Calculated properties

## amorphous indium gallium zinc oxide with an atomic ratio of In:Ga:Zn = 1:2:1, In atom (bonded to 6 O; 3.04 Å from the defect) at interstitial H (charge +1; as a hydroxyl; nearest metals Ga at 2.4 Å, Ga at 2.5 Å, In at 2.6 Å, Ga at 2.7 Å and In at 3.0 Å)
LAK on r²SCAN geometries results
remark: such values missed their lab check, which had only other elements; a learned potential made the glass
¹¹⁵In quadrupolar coupling constant C_Q: 409 MHz

## gallium zinc oxide (amorphous, 1 Ga per 2 Zn), Zn atom (bonded to 4 O; 2.87 Å from the defect) at interstitial H (charge -1; as H on metal; nearest metals Ga at 1.7 Å, Zn at 1.7 Å, Ga at 2.6 Å, Zn at 2.9 Å and Zn at 3.3 Å)
r2SCAN results
remark: not checked against measurements; a learned potential made the glass; usually not the lowest form at this charge; without the cell's charged background, about 0.2 eV higher per unit of positive charge; with the core hole its sign may differ
Zn 1s XPS binding energy shift (initial-state approximation) referenced to the mean of all Zn sites in the defect-free film: -0.12 eV
Zn 1s binding energy shift without final-state effects, relative to the same atom in the absence of the defect: -0.01 eV

## GaF3(01-12) at its fivefold site, ligand transfer F* + HCl → Cl* + HF, which hands Cl to a top Ga atom (originally bonded to 5 F), simulation cell with a 2.01 nm² cross-section parallel to the surface
RPBE//r²SCAN+rVV10 results
remark: not checked against measurements
E(most strongly bound state found) − E(separated reactants): -0.82 eV

## gas-phase ligand exchange NiH(tmeda)Cl + BH3 → NiH2(tmeda) + BH2Cl, tmeda: tetramethylethylenediamine
transition-state theory with Eckart tunneling on ωB97M-V//ωB97X-D3(BJ) results
remark: not checked against measurements; in ωB97M-V at 300 °C it's limited by the products' separation, so only an upper bound; a ground state's spin is unsure; needs a change of spin, so may be far slower; overstated, as the saddle lies below the reactants; the pair may be trapped as a complex
base-10 logarithm of the probability of reaction per collision on the triplet surface at 100 °C in the high-pressure limit: -7.4
base-10 logarithm of the probability of reaction per collision on the triplet surface at 200 °C in the high-pressure limit: -5.9
base-10 logarithm of the probability of reaction per collision on the triplet surface at 300 °C in the high-pressure limit: -5.0
base-10 logarithm of the probability of reaction per collision on the triplet surface at 400 °C in the high-pressure limit: -4.3

## amorphous Ta2O5 bearing 4.7 OH groups per square nanometer, adsorbed product of the step O-Zr(C5H5)(NMe2)2* + H2O → O-Zr(C5H5)(NMe2)(OH)* + HNMe2 (earlier: ZrCp(NMe2)3 binds at O-H and loses NMe2 as HNMe2), adsorbed at a surface density of 0.79 × 10¹⁴ per cm²
r²SCAN on r²SCAN+rVV10 geometries results
remark: one small patch, and a learned potential made the glass; the surface is metastable, as it has a lower form; the product may have lower forms
adsorbate-induced vacuum level shift relative to the adsorbate-free surface: -0.44 eV

## Tm-doped polar orthorhombic ZrO2 (Pca2₁) with Tm on 6.25% of cation sites and charge-compensating vacancies on 1.56% of O sites, zero stress, one Zr30Tm2O63 special quasirandom structure (SQS)
r²SCAN+rVV10 results
effective coordination number of thulium: 6.4
mean bond length at Tm sites: 2.241 Å
effective coordination number of zirconium: 6.6
mean bond length at Zr sites: 2.144 Å
effective coordination number of oxygen: 3.4
mean bond length at O sites: 2.147 Å

## bixbyite yttria, defect pair of F incorporated on the O sublattice and Ca incorporated on the Y sublattice, charge +1, spin 1/2, on the Y site with 6 O at a mean 2.28 Å, about C1 symmetry, nucleus: O with 4 Y at 2.24 to 2.34 Å, 2.84 Å from the atom with the most spin
PBEsol on HSE06 geometries results
remark: the sign means little, as η is near 1
nuclear quadrupole coupling constant of ¹⁷O: -1.43 MHz

## IGZO (InGaZnO4) (P2/m), Rh incorporated on the Ga sublattice, Ga and Zn ordered in rows, charge 0, spin 1, about Cs symmetry, nucleus: O with 1 Rh at 2.01 Å and 3 In at 2.21 to 2.24 Å, 2.01 Å from the atom with the most spin
DD-PBE0 on HSE06 geometries results
a_iso(¹⁷O): -0.90 MHz
¹⁷O anisotropic hfi parameter (A∥ − a)/2: 1.72 MHz
nuclear quadrupole coupling constant of ¹⁷O: -3.43 MHz
Voronoi spin population of the atom: 0.007 electrons

## amorphous In2O3 (a-In2O3), In atom (bonded to 6 O; 3.62 Å from the defect) at interstitial H (charge -1; as a hydroxyl; nearest metals In at 2.6 Å, In at 2.7 Å, In at 2.7 Å, In at 2.7 Å and In at 2.9 Å)
LAK on r²SCAN geometries results
remark: such values missed their lab check, which had only other elements; a learned potential made the glass; it may ionize in a larger cell; metals trap two of the electrons, and in HSE06 such forms are almost never as stable as charge +1
¹¹⁵In quadrupolar coupling constant C_Q: -317 MHz

## intermediate of the gas-phase protolysis Pt(CH3)3Cp + HBr → Pt(CH3)2CpBr + CH4, spin multiplicity 1, reacting bonds limited to the existing Pt-C and the new H-C
ωB97X-D3(BJ) results
S − ΣS(free reactants) at 298 K, 1 bar: -139.9 J/(mol K)
platinum–hydrogen interatomic distance for the additional bond joining the reactants: 1.90 Å
MBO of the extra Pt–H bond between the two reactants: 0.19
Hirshfeld charge of the first reactant fragment: 0.62 e

## (110) face of hydroxylated rutile SnO2 (terminal OH: 4.7 nm⁻², bridging OH: 4.7 nm⁻²) with 4.7 OH nm⁻² replaced by Br, reaction OH(surface) + HBr(g) → Br(surface) + H2O(g), simulation cell with a 1.29 nm² cross-section parallel to the surface
HSE06//r²SCAN+rVV10 results
remark: not checked against measurements; sensitive to the slab's thickness
ΔE_r averaged over coverage from 0 to this value: -0.27 eV
ΔE_r averaged over the coverage interval starting at 2.3 nm⁻² and ending at this coverage: -0.12 eV

## gas-phase protolysis Co(tmeda)Cl2 + HN(CH3)2 → Co(N(CH3)2)(tmeda)Cl + HCl, tmeda: tetramethylethylenediamine
ωB97X-D3(BJ) results
Co–Cl bond distance (reacting bond, first reactant): 2.21 Å
Co-Cl Mayer BO (reacting bond, reactant 1): 0.85
net charge on the Co atom in reactant 1 by Hirshfeld partitioning: 0.26 e
reacting H-N bond distance in reactant 2: 1.01 Å
Mayer's bond order for the reacting hydrogen-nitrogen bond in the second-listed reactant: 0.98

## Ir atom inserted into amorphous LaAlO3, in charge state 0, mean value across supercells
r2SCAN results
remark: not checked against measurements; a learned potential made the glass
migration barrier over 10 Å from the lowest-energy site: 1.87 eV

## YAl3N4 (Cm), Pd incorporated on the Al sublattice, alloy with ordered site occupancy, 2a crystallographic site with 4 adjacent nitrogen atoms, 1.95 Å away on average, μ_i set to the energy per atom of each pure element
HSE06 results
remark: a hybrid suits this metal reservoir poorly; not checked against measurements
formation energy at the VBM for charge state -2: 10.00 eV
formation energy at the VBM for charge state -3: 13.26 eV

## amorphous Ga-Zn oxide (Ga:Zn = 1:5), O atom (bonded to 3 Zn; 3.63 Å from the defect) at interstitial H (charge -1; as a hydroxyl; nearest metals Zn at 2.4 Å, Zn at 2.5 Å, Zn at 2.6 Å, Zn at 2.6 Å and Zn at 2.8 Å)
r2SCAN results
remark: such values missed their lab check; a learned potential made the glass; it may ionize in a larger cell; metals trap two of the electrons, and in HSE06 such forms are almost never as stable as charge +1; includes a lasting rearrangement of the glass
¹⁷O QCC (C_Q): 3.57 MHz
asymmetry parameter η of the electric field gradient tensor: 0.21

## pristine GaAs(110), etch step NF3(g) → F (on 1 Ga) + NF2 (on 1 As) (NF3 breaking its N-F bond), computational cell spanning 1.35 nm² in the surface plane
rev-vdW-DF2//r²SCAN+rVV10 results
remark: not checked against measurements
adsorption energy E_ads before reaction (negative = exothermic): -0.15 eV
E_rxn (product minus isolated reactants): -2.02 eV

## dissociation of adsorbed cyclo[C(CH3)(SiI3)CHCHCHCH] into adsorbed MeCp and adsorbed SiI3 on Si-terminated ZrSi2(021), with axes c < a < b
r²SCAN+rVV10//rev-vdW-DF2 results
remark: the same calculation in rev-vdW-DF2 missed its lab check
activation energy from the adsorbed reactant: 1.27 eV
transition-state energy referenced to the vapour-phase reactant: -0.13 eV

## a-HfO2/a-InGaZn4O7 stack, In on Hf's site (charge -1; 0.6 Å into the amorphous HfO2 from the interface; nearest its centre are In at 0.0 Å, O at 2.0 Å and O at 2.0 Å) in a stack
PBEsol on HSE06 geometries results
remark: atoms' shifts narrowly missed their lab check; one small model of the interface
initial-state contribution to the defect-induced Zn 2p binding-energy shift ΔE_B of an individual atom 3.1 Å from the defect center (algebraically higher of 2 distinct shifts at that distance): -0.24 eV
defect-induced initial-state O 1s core-level shift for one atom 3.1 Å from the defect center: -0.15 eV
defect-induced initial-state Zn 2p core-level shift for one atom 3.4 Å from the defect center: -0.20 eV
defect-induced initial-state Hf 4f core-level shift for one atom 3.5 Å from the defect center: -0.17 eV
defect-induced initial-state Zn 2p core-level shift for one atom 3.5 Å from the defect center: -0.18 eV
defect-induced ΔE_B(O 1s) (initial state, one atom 3.6 Å from the defect center, lower of 2 distinct values there): -0.22 eV

## substitutional N on an O site near the amorphous HfO2/amorphous InGa3Zn2O8 interface, at a depth of 5.5 Å in amorphous HfO2 from interface 1, 4-fold coordinated by Hf
HSE06 results
remark: one site in one model; a metastable level; this method missed its lab check; includes rebonding
vertical defect level above the valence band edge of amorphous InGa3Zn2O8, charge state -1 to 0: 1.02 eV
relaxation energy after the vertical transition from charge -1 to 0: 1.44 eV
1D configuration coordinate offset ΔQ, charge states 0/-1: 13.6 amu^½ Å

## cubic zinc-blende ZnO with Ga substituted on 8.33% of the cation sites and 4.17% of the cation sites left vacant for charge compensation, zero stress, one Zn42Ga4O48 special quasirandom structure (SQS)
HSE06 on r²SCAN+rVV10 geometries results
remark: this method missed its lab check
calculated electronic band gap (counting any defect levels): 2.18 eV

## La,V-codoped polar orthorhombic HfO2 (Pca2₁) with 6.25% La and 6.25% V on the cation sites, 0 GPa, Hf28La2V2O64 quasirandom supercell, single configuration, single domain, 1-axis on the long axis, 3-axis on the polarization vector as defined from cubic fluorite
r2SCAN results
remark: not checked against measurements; functionals disagree widely
piezoelectric strain coefficient d33,f of a laterally clamped film, along c: -2.32 pm/V

## carbon (C) (Fd-3m), Mo on a lattice site, charge -1, spin 1/2, about D2d symmetry, nucleus: Mo with 12 C at 1.86 to 2.59 Å, part of the defect and with the most spin
DD-PBE0 on HSE06 geometries results
remark: not checked against measurements
quadrupole coupling constant e²qQ/h of ⁹⁵Mo: -5.10 MHz

## titanium nitride (TiN) (Fm-3m), brittle cleavage along a (100) sheet of Sc solutes occupying Ti lattice sites, Sc at 2.79 atoms per nm² = 1 per 4 primitive cells of the plane, no net charge, fracture between atomic planes spaced 2.12 Å, Ti+N-terminated on both sides
PBEsol on rescaled r²SCAN geometries results
remark: not checked against measurements
W_sep(with Sc) − W_sep(pure) per Sc atom for rigid cleavage: -0.41 eV
rigid-block cohesive strength estimated at the separation of maximum traction in r2SCAN: 31.5 GPa
estimated change in peak cohesive stress (σ_max − σ_max,pure)/σ_max,pure at the r2SCAN peak-traction opening: -6.0 %

## reaction Rh(C2H4)2(Cp)* → Rh(cyclo[CCHCHCHCH])(C2H4)2* + H* on Rh(211) precovered with 1.7 (Cp) per nm², 1.78 nm² of surface per periodic cell
rev-vdW-DF2 results
remark: this method missed its lab check on clean surfaces' barriers; the layer rearranges into a higher form than its reference, and a lower one may exist; the search may have missed a lower arrangement of the layer
transition-state energy referenced to the vapour-phase reactant: -1.88 eV

## SiO2-covered Si(001) (model #3), O atom (bonded to 2 Si at 1.61 to 1.65 Å with an angle of 162°; 4.6 Å from the defect's centre; 0.6 Å into the amorphous SiO2 from the interface) at a Si vacancy with added H (charge +1; 3.1 Å into the Si from the interface) in a stack
PBEsol ΔSCF on HSE06 geometries results
remark: atoms' shifts narrowly missed their lab check; one small model of the interface; atoms move off their sites
oxygen 1s binding energy minus its average over the interior of the amorphous SiO2 lacking the defect: 0.07 eV
O 1s core-level shift in the initial-state approximation, relative to the average for atoms inside the amorphous SiO2 in the absence of the defect: 0.90 eV
O 1s final-state shift, referenced to the mean peak position in the interior of the pristine amorphous SiO2: -0.83 eV

## one Nb atom on free-standing monolayer 1H-MoSe2 with a vacancy of one Mo and all its six Se neighbours, at the transition state for passing through
r²SCAN+rVV10 results
deformation energy of the sheet: 1.24 eV

## rock salt GaN with As on 2.08% of the anion sites, no applied stress or strain, modeled with a Ga48N47As cell
r²SCAN+rVV10 results
cell volume per cation: 19.05 Å^3

## a free-standing (100) film of 6 cation layers cut from antipolar orthorhombic (Pbca) Hf0.5Zr0.5O2, indexed on a 10.0 × 5.2 × 5.1 Å cell, Hf and Zr in alternate planes, with 1 × (O replaced by 2 Cl) on each face per 27 Å² cell
r²SCAN+rVV10 results
remark: not checked against measurements
mean cation q_Bader (cation layer 1 from the surface, two-face average): 2.57 e
mean cation q_Bader (cation layer 2 from the surface, two-face average): 2.67 e
mean cation q_Bader (cation layer 3 from the surface, two-face average): 2.67 e

## monoclinic hafnia, defect pair of Y incorporated on the Hf sublattice and C incorporated on the O sublattice, charge +3, on the O site with 3 Hf at 2.04 to 2.14 Å, atom: O with 1 C at 1.29 Å, 1 Hf at 2.16 Å and 1 Y at 2.35 Å, 1.3 Å from the defect
PBEsol ΔSCF on r²SCAN geometries results
remark: such values missed their lab check
O 1s core-level shift relative to the same site in the perfect crystal: 3.34 eV
O 1s BE shift referenced to the mean over O sites in the pristine host: 3.10 eV

## aqueous half-reaction [SnCl2(H2O)4]²⁺ + 2 e⁻ ⇌ [SnCl2(H2O)] + 3 H2O
PBE0-D3(BJ)/SMD//B3LYP-D4 with no outer waters and a literature proton hydration energy results
remark: the same calculation in ωB97M-V/SMD missed its lab check; the method's mean absolute error on like measurements is 0.38 V
standard potential E° vs. SHE: 0.91 V

## non-crystalline HfOF2, reaction HfH3* + F* + H2(g) → HfH4* + HF(g) at a top Hf atom (originally bonded to 6 F), simulation cell with a 1.39 nm² cross-section parallel to the surface
ωB97M-V//r²SCAN+rVV10 results
remark: not checked against measurements; one site of one small amorphous model
ligand-uptake reaction energy: 1.81 eV

## α-cristobalite SiO2 (101) slab, Si-CH3 coverage 4.9 nm⁻², etch step (*O)3Si(CH3) + HF(g) + HF(g) → (*O)2SiF(CH3) + *OH + HF(g) (HF breaking the Si-O back bond, with a second HF as the proton's relay), computational cell spanning 1.63 nm² in the surface plane
HSE06-D3(BJ)//r²SCAN+rVV10 with a CCSD(T) cluster correction results
remark: r2SCAN+rVV10 missed its lab check on barriers; a higher saddle may lie on the way; the saddle covers only a later part of the step; the saddle covers only part of the step
ΔE‡_rev (adsorbed products → TS): 0.12 eV